{"compound": "Al–Sn pair (neutral atoms, isolated)", "system": "lowest electronic state found, classical scattering, repulsive part of the potential, vs. center-of-mass energy", "method": "scalar-relativistic ωB97M-V", "remark": "not checked against measurements", "σMT(E = 100 eV) [Å²]": 3.83, "σMT(E = 300 eV) [Å²]": 2.32, "σMT(E = 1000 eV) [Å²]": 1.18}